| formula | space group | system | method | remark | result | experiment |
|---|---|---|---|---|---|---|
| Sc₂Zr₅O₁₃ | R3, no. 146 | - | DFT-PBEsol | - | shear modulus 95 GPa; Young's modulus 248 GPa | - |
| AgSi23O48 | P1 | - | DFT-r2SCAN | - | shear modulus 15 GPa; Young's modulus 39 GPa | - |
| Pd₂Pt₈Zn | C2/m, no. 12 | interstitial H | DFT-r2SCAN | - | binding energy of one added H atom -0.25 eV; volume that one added H atom takes up 4.0 Å³; change of the cell's net moment with one H atom added 0.00 μB | - |
| Sc₄TiN₄ | I4/m, no. 87 | - | r2SCAN+rVV10 | - | calculated band gap 0.00 eV | - |
| lead-tin yellow type I (Pb₂SnO₄) | P4₂/mbc, no. 135 | - | DFT-HSE06 | - | calculated least direct gap 3.31 eV; calculated band gap with spin-orbit coupling 3.09 eV | - |
| NaAlSe₂ | I4/mcm, no. 140 | (100) surface plane | DFT-r2SCAN | on (100), next to Al and Se | energy of H2's fragments side by side in r2SCAN 1.10 eV | - |
| SrRuSi₂ | P2₁/m, no. 11 | - | r2SCAN+rVV10 | - | net moment 0.00 μB per atom | - |
| Cu₇V₆O₁₉ | P1̄, no. 2 | - | r2SCAN+U+rVV10 | - | net moment 0.00 μB per atom | - |
| Ba6Mg23 | Fm-3m | - | DFT-r2SCAN | - | volume 30.2 Å³ per atom | - |
| Li₃Nb₄VO₁₂ | P1, no. 1 | - | DFT-r2SCAN | - | volume 10.7 Å³ per atom | - |
| NiAs-type ScTe | - | - | DFT-PBEsol | - | density 5.84 g/cm³; energy above competing phases -22 meV/atom; states at Fermi level 0.79 per eV per atom | density 5.65 g/cm³ (hexagonal, 298 K) |
| alpha-SnSe | - | (011) surface plane | r2SCAN+rVV10 | - | surface energy 0.38 J/m² | - |